| formula | space group | case | method | remark | result |
|---|---|---|---|---|---|
| one K atom on unsupported monolayer h-BN with one missing B atom | - | - | HSE06+rVV10 on r2SCAN+rVV10 geometries | the same calculation in r2SCAN+rVV10 missed its lab check | binding strength at the deepest site, measured from the isolated atom (positive if bound) 4.17 eV; E_TS − E_free atom for penetration through the sheet 1.65 eV; ΔE at the most stable site, relative to an adatom on the defect-free sheet -3.98 eV; energy relative to an adatom on the pristine sheet at the transition state for passing through 1.84 eV |
| [BF(OH)3]⁻ anion in water | - | tetrahedral, singlet | B3LYP-D4/C-PCM with no outer waters | - | B-F distance 1.479 angstrom; B–OH bond length 1.460 angstrom |
| rhombohedral YOF | R-3m | Zr on Y's site | r2SCAN meta-GGA | - | d_min(Zr–O), q = 0 2.12 angstrom; Zr off-site displacement, q = 0 0.18 angstrom; d_min(Zr–O), q = -2 2.17 angstrom; Zr off-site displacement, q = -2 0.33 angstrom |
| free-standing ZrO2 slab (parent phase: cubic Fm-3m, orientation: (111), cation layers: 5) | - | with 4 H2O taken up on each face per 45 Å² cell | r2SCAN+rVV10 | not checked against measurements; the film left that phase as it relaxed, and what it became depends on the search | relative change in interlayer spacing from the bulk value for cation layers 1 and 2 (layer 1 at the surface, mean of the two faces) 4.2 %; relative change in interlayer spacing from the bulk value for cation layers 2 and 3 (layer 1 at the surface, mean of the two faces) 3.2 % |
| Ru | P63/mmc, No. 194 | [-12-10] step on the (10-10) surface, unreconstructed, terrace ending in a close pair of planes, one layer high, from the vicinal (40-41) surface with terraces 16.9 Å wide, second lowest-energy edge termination in PBEsol, whose least coordinated atom is Ru with 6 neighbours, mean over the Ru atoms with 10 neighbours within 3.15 Å | DFT (PBEsol) | - | outward displacement from the bulk position normal to the vicinal surface -0.01 angstrom; average relative bond-length change Δd/d_bulk -0.7 %; centre of the occupied d band (ε_d − E_F) -3.05 eV |
| bare molybdenum(110) | - | MoCl5 adsorbed on a full inhibitor layer of 1-octanethiol (bound by OctSH → C8H17S* + ½ H2; 5.9 per nm²), 1.54 nm² cell | rev-vdW-DF2//r2SCAN+rVV10 | not checked against measurements; the adsorbed precursor is ionized, so this holds only at about one per cell | molecular E_ads, negative for exothermic adsorption -1.01 eV |
| InGaZnO4 | P2/m, No. 10 | interstitial O adjacent to Al at the Zn position (O_i–Al_Zn), Ga and Zn ordered in rows, charge 0, spin 1/2, about C1 symmetry, nucleus: Ga with 5 O at 1.82 to 2.18 Å, 1.82 Å from the atom with the most spin | DD-PBE0 on HSE06 geometries | this charge is never the stable one | C_Q(⁶⁹Ga) -38.2 MHz; ∫(ρ↑ − ρ↓) dV over the atom's Voronoi cell -0.006 electrons |
| amorphous Al2O3 film surface with an areal OH density of 7.2/nm² | - | HfI4 adsorbed, 1.11 nm² cell | r2SCAN+rVV10 | includes a surface proton's move; one patch of a glass that a learned potential made; the slab has a lower form | shortest adsorbate–surface Hf–O distance (Hf of the adsorbate, O of the surface) 2.14 angstrom; shortest adsorbate–surface I–Al distance (I of the adsorbate, Al of the surface) 2.82 angstrom; largest relative Hf–I bond length change (elongation) in the adsorbed molecule 10 %; adsorbate net charge from Bader analysis -0.02 e |
| dissociative electron ionisation of an isolated CoOF2 molecule giving neutral CoF2, O⁺ and 2 outgoing electrons | - | - | r2SCAN-D4//ωB97X-D3(BJ) | not checked against measurements | reaction threshold energy from thermochemistry at 0 K 16.71 eV |
| α-SnO | P4/nmm, No. 129 | Gd at the Sn position (GdSn), with the pure elements as reservoirs | rev-vdW-DF2 with HSE06 band edges | an unsure finite-size correction; the guest's 4f shell is frozen; not checked against measurements | formation energy with the Fermi level at midgap -3.18 eV; q minimizing the formation energy E_f(q) at E_F = E_g/2 above the VBM 1 e |
| N on O's site in amorphous In-Ga-Zn oxide (In:Ga:Zn = 2:1:2) | - | at an O site originally bonded to Ga at 1.82 Å, Ga at 1.85 Å, Zn at 1.98 Å | HSE06 (relaxed in HSE06) | a learned potential made the glass; not checked against measurements, and a related check on crystals missed; one site in one model | (0/+1) CTL below the CBM 0.69 eV; (-1/0) CTL below the CBM 0.67 eV; (-1/+1) CTL above the VBM 1.66 eV; (0/+1) CTL above the VBM 1.65 eV; (-1/0) CTL above the VBM 1.67 eV |
| a-In–Ga–Zn–O with cation ratio In:Ga:Zn = 1:1:4 | - | In atom (bonded to 5 O; 3.71 Å from the defect) at interstitial H (charge +1; as a hydroxyl; nearest metals Ga at 2.5 Å, Zn at 2.5 Å, Zn at 2.6 Å, Zn at 2.7 Å and In at 2.8 Å) | LAK on r2SCAN geometries | such values missed their lab check, which had only other elements; a learned potential made the glass | quadrupole coupling constant C_Q of ¹¹⁵In 153 MHz |
| free-standing Hf0.5Zr0.5O2 slab (parent phase: tetragonal P42/nmc, orientation: (110), cation layers: 6) | - | indexed on a 3.6 × 3.6 × 5.2 Å cell, Hf and Zr in alternate planes, with 1 NH3 taken up on each face per 26 Å² cell | one-shot HSE06 on r2SCAN+rVV10 orbitals and geometries | not checked against measurements; it may have no barrier to the lower form; sensitive to the arrangement of H; only metastable | IE shift vs. bare film (from bulk E_v, avg. of both faces) -1.45 eV |
| CH4 adsorbate on a fluorinated anatase TiO2(101) slab with 5.2 nm⁻² terminal F and 5.2 nm⁻² bridging F | - | coverage 0.86 per nm², intact | HSE06-D3//r2SCAN+rVV10 | not checked against measurements | E_ad (negative values indicate attraction to the surface) -0.16 eV |
| layered hexagonal AlN alloyed with Sc (8.33% of the cation sublattice), flat layers imposed | - | clamped to the wurtzite phase's (0001) plane at 0% biaxial strain, one quasi-random Al44Sc4N48 cell | DFT (PBEsol) | not checked against measurements | energy relative to the wurtzite film 338.8 meV per formula unit |
| Pnma Rh2Si(010) with one adsorbed H atom per cell | - | 80 Å² surface cell | PBEsol + Boltzmann transport | the same calculation in r2SCAN missed its lab check on pure metals; a wider cell would probably scatter more | surface diffuseness 1 − p (0 = fully specular) 0.526; surface-scattering contribution to the resistivity–thickness product per surface, thick-film limit, averaged over current directions 11.95 μΩ cm nm; one surface's contribution to (ρ − ρ_0)d in a thick film with current along [100] 16.38 μΩ cm nm; one surface's contribution to (ρ − ρ_0)d in a thick film with current along [001] 7.54 μΩ cm nm; σ_d (diffuse scattering, per defect) 7.4 Å²; surface-defect resistivity increase times thickness, referred to the clean surface, per 1 nm⁻² of defects 1.68 μΩ cm nm |
| a-In–Ga–Zn–O with cation ratio In:Ga:Zn = 5:1:3 | - | O atom (bonded to 3 In and 1 Zn; 3.62 Å from the defect) at interstitial H (charge +1; as a hydroxyl; nearest metals Zn at 2.3 Å, Zn at 2.6 Å, In at 2.6 Å, In at 2.6 Å and Ga at 2.8 Å) | r2SCAN meta-GGA | such values missed their lab check; a learned potential made the glass | ¹⁷O quadrupolar coupling constant C_Q -0.81 MHz; electric-field-gradient (EFG) asymmetry η 0.53 |
| chlorine-doped SnO2 (space group P42/mnm) with 3.12% of the oxygen substituted (1.7×10²¹ dopant atoms/cm³) | - | periodic array of neutral dopants, at the undoped r2SCAN lattice, site symmetry mm2, no spin-orbit coupling | TASK on r2SCAN geometries | not checked against measurements; another form is close in energy, and other methods may prefer it | E_F − E_C 1.461 eV |
| a-In–Ga–Zn–O with cation ratio In:Ga:Zn = 1:1:2 | - | In atom (with a share of the trapped electrons; neighbours O at 2.14, 2.20, 2.31 and 2.34 Å; nearest metal Zn at 2.75 Å; 1.69 Å from the defect) at an O vacancy holding one H (charge -1; as H on metal; the missing O was bonded to 2 In and 2 Zn; nearest metals In at 1.7 Å, Zn at 1.9 Å, Zn at 2.0 Å, Zn at 2.6 Å and Zn at 3.3 Å) | HSE06 ΔSCF on r2SCAN geometries | not checked against measurements; a learned potential made the glass; it may ionize in a larger cell; metals trap two of the electrons, and in HSE06 such forms are almost never as stable as charge +1; includes a lasting rearrangement of the glass; without the cell's charged background, about 0.2 eV higher per unit of positive charge | ΔBE(In 3d) relative to the In mean in the defect-free film -0.27 eV |
| Si | Fd-3m, No. 227 | C_Si at the 30° Shockley partial, Burgers vector 1/6⟨112⟩, line along ⟨110⟩, glide plane (111), core structure: glide set, with its core atoms paired along the line, one defect per 15.4 Å of line | HSE06 on r2SCAN geometries | not checked against measurements | equilibrium charge state q at the dislocation core for E_F = E_VBM + E_g/2 0.00 e; thermodynamically stable defect charge state in bulk, midgap Fermi level 0.00 e |
| an O vacancy near the interface of amorphous Al2O3 on β-Ga2O3(-201) | - | 2.6 Å into the amorphous Al2O3 from interface 2, at a site bonded to 3 Al | HISS | one site in one model; includes a wider rearrangement of the stack; not converged with the cell's size; a lower structure may be missing; the same calculation in HSE06 missed its lab check | (+2/0) CTL referenced to the VBM of β-Ga2O3 4.72 eV |
| antipolar orthorhombic (Pbca) ZrO2 with Si on 3.12% of the cation sites and uncompensated vacancies on 3.12% of the O sites | - | stress-free, one quasi-random Zr31SiO62 cell | DFT-LDA | not checked against measurements | calculated energy gap (counting any defect levels) 1.10 eV |
| alpha-GaN | - | Co in an interstitial position (Co_i), charge +2, spin 3/2, about C3v symmetry, nucleus: Ga with 4 N at 1.93 to 2.00 Å, 4.04 Å from the atom with the most spin, mean of 3 alike | r2SCAN on HSE06 geometries | - | C_Q(⁶⁹Ga) 15.4 MHz; ∫(ρ↑ − ρ↓) dV over the atom's Voronoi cell 0.006 electrons |
| amorphous Ga-Zn-O with Ga:Zn = 2:1 | - | Ga atom (bonded to 4 O; 3.52 Å from the defect) at an O vacancy holding one H (charge +1; as H on metal; the missing O was bonded to 3 Ga; nearest metals Ga at 1.8 Å, Ga at 2.0 Å, Ga at 2.3 Å, Zn at 3.2 Å and Ga at 3.3 Å) | LAK on r2SCAN geometries | such values missed their lab check; a learned potential made the glass | ⁷¹Ga quadrupolar coupling constant C_Q 19.9 MHz |
| ZnF2(110) | - | reaction Zn* + F* + Zn(C2H5)2(g) → Zn(C2H5)* + ZnF(C2H5)(g) at a top Zn atom (originally bonded to 5 F), 1.65 nm² cell | rev-vdW-DF2//r2SCAN+rVV10 | not checked against measurements; a state may be metastable | reaction energy for uptake of the ligand 0.72 eV |
| glassy Si3N4 | - | one Ar atom, at one cell's bottleneck, in a ring of 6 Si and 6 N atoms, centred 1.08 Å from the nearest atom of the undisturbed glass, closest contact Ar to Si 2.13 Å | r2SCAN on r2SCAN+rVV10 geometries | not checked against measurements; a learned potential made the glass; bonds of the glass change | energy barrier for permeation from the gas phase to the highest saddle point on the most favourable path through the glass 7.45 eV; overall diffusion barrier along the optimal minimum-energy path (MEP) through the glass, referenced to the lowest-energy site 6.16 eV |
| HfO2, tetragonal, S.G. P42/nmc, cation sites 12.5% In and 12.5% Ta | - | stress-free, one quasi-random Hf24In4Ta4O64 cell | DFT (PBEsol) | the same calculation in r2SCAN+rVV10 missed its lab check; the tetragonal cell is distorted, and is tetragonal only on average | relative energy (polar Pca2_1 phase = 0) 53.5 meV per formula unit |
| K4Au7Ge2 | R-3m | r2SCAN structure | HSE06 + Boltzmann transport with a constant relaxation time | the same calculation in r2SCAN missed its lab check on Hall coefficients for a constant mean free path | ordinary low-field Hall coefficient R_H for B ∥ a at 295 K (negative for electrons) -2.39 ×10⁻¹⁰ m³/C; 295 K low-field ordinary Hall coefficient (B along c, electrons negative, holes positive) -23.7 ×10⁻¹⁰ m³/C; low-field ordinary Hall constant at 295 K, averaged over field directions (positive if hole-like) -9.49 ×10⁻¹⁰ m³/C |
| LuAgPb | P-62m, No. 189 | r2SCAN structure | DFT (PBEsol) | - | Fermi velocity averaged over the Fermi surface 4.48 ×10⁵ m/s |
| BAs | F-43m, No. 216 | (111) coherent twin boundary, a rotation twin, under 3% compressive strain along the plane's normal, counting the work against that constant stress | r2SCAN meta-GGA | not checked against measurements | planar fault energy 44.1 mJ/m² |
| monoclinic HfO2 | P21/c, No. 14 | O vacancy defect (VO), on the O site with 4 Hf neighbours at a mean 2.20 Å, net spin 0 μB at charge 0 and 1 μB at charge -1 | HISS | the host also self-traps holes; such values missed their lab check | luminescence band width at 0 K for capture of a hole by the defect with charge -1 0.48 eV |
| a-In–Ga–Zn–O with cation ratio In:Ga:Zn = 2:1:1 | - | 18 Ga atoms, defect-free, quenched sample 3 | LAK on r2SCAN geometries | such values missed their lab check; a learned potential made the glass | mean absolute ⁷¹Ga NQCC (C_Q) over all Ga nuclei 15.4 MHz; ⁷¹Ga QCC C_Q (mean magnitude over the 12 atoms with oxygen coordination number 4) 16.0 MHz; ⁷¹Ga QCC C_Q (mean magnitude over the 5 atoms with oxygen coordination number 5) 14.9 MHz |